crystal; space group; method; superconducting temperature by isotropic Eliashberg theory in r2SCAN, with any correction for spin-orbit coupling [K]
Ag1 In2 Sm1; I4/mmm; isotropic Eliashberg theory in r²SCAN; 0.0